V_O near the a-Al2O3/a-SiO2 interface, 4.4 Å into the amorphous Al2O3 from interface 1, at a site bonded to 3 Al
functional: HSE06
remark: one site in one model; this method missed its lab check
a_iso (27Al, atom with the most spin, q = -1): 428.8 MHz

an O vacancy near the interface of amorphous Al2O3 on amorphous In3GaZn2O8, 1.4 Å into the amorphous Al2O3 from interface 2, at a site bonded to 3 Al
functional: HSE06
remark: one site in one model; this method missed its lab check
a_iso (27Al, atom with the most spin, q = +1): 443.5 MHz

H interstitial defect near the Al2O3–GaN(0001) interface, 5.1 Å into the amorphous Al2O3 from interface 1, the Ga face, (0001), of GaN against Al2O3, bonded to 1 O at charge +1, bonded to 1 Al at charge -1
functional: HSE06
remark: one site in one model; the H stays a proton, with its electrons on the stack's own atoms; this method missed its lab check
a_iso (27Al, atom with the most spin, q = 0): 650.7 MHz